Computed values

Calculations on tetragonal CoNi3Ga4Ge4 [I-42m] (-3.6% [110] uniaxial strain) with r²SCAN+rVV10 yield a V/N of 14.0 Å³ per atom.
With DFT-r2SCAN, we obtain for tetragonal HfCuSn [P4/nmm] an out-of-plane (c-axis) ρλ product of 15.58 10⁻¹⁶ Ω m².
Calculations on HfZr2Ag [P4/mmm] with HISS yield a calculated band gap Eg of 0.00 eV.
With DFT-HSE06, we obtain for AlB2-type niobium diboride [P6/mmm] (applied [11-20]–[0001] shear of +2.4%) a minimum optical phonon frequency ω_min at the Γ point (imaginary modes negative) of 421.7 cm⁻¹.